First-principles data

Calculations on a surface Al atom (bonded to 3 O, and to O of the adsorbate; 0.3 Å above the adsorbate-free surface's top heavy atom) beside intact adsorbed acetic acid on bare α-Al2O3(0001) (coverage 0.73 per nm²) with r2SCAN ΔSCF on r2SCAN+rVV10 geometries (remark: its calibration, in a metal, may not carry over; at best metastable, as a reacted form is lower) yield an Al 2p3/2 BE (vs. E_vac of the adsorbate-free surface, one-point calibration to experiment) of 78.53 eV.

With r2SCAN ΔSCF on r2SCAN+rVV10 geometries, we obtain for a surface Al atom (bonded to 6 Ru and 4 Al, and to Cl of the adsorbate; 0.1 Å below the adsorbate-free surface's top heavy atom; one of 3 alike) beside reacted Si2Cl6 (split into Cl3Si2 (on Ru) and 3 × Cl (on Al and Ru)) on pristine RuAl(110) (1.00 nm⁻² coverage) (remark: its lab check passed, but had no case like this; its calibration, in a metal, may not carry over; other products may be lower) an Al 2p3/2 binding energy (referenced to the Fermi level, calibrated to one measured line) of 72.24 eV.